Calculated properties

formula	symmetry	theory	volumetric mass density [g/cm3]	energy above the lowest-energy combination of other phases [meV atom⁻¹]	atomisation energy per atom [eV atom⁻¹]	density of states at the Fermi level [per eV per atom]
CaLuPd2	P4/mmm, #123	DFT (r2SCAN)	8.49	-9	4.49	0.51